compound & system & method & remark & N–H interatomic distance, q = 0 [Å] & harmonic N-H stretching-mode wavenumber (q = 0) [cm^-1] & anharmonic ν(N-H), q = 0 [cm^-1] & harmonic N–D stretching frequency, charge state 0 [cm^-1] & anharmonic N-deuterium stretching vibrational frequency in the 0 charge state [cm^-1] \\
\hline
•N≡Ga3 dangling bond with an added H, near the interface of Si3N4 on polar-face GaN & 1.1 Å from the Si3N4/N-face GaN(000-1) interface (interface 2), on the GaN side & r²SCAN & one site in one model; this method missed its lab check & 1.022 & 3417 & 3265 & 2496 & 2415 \\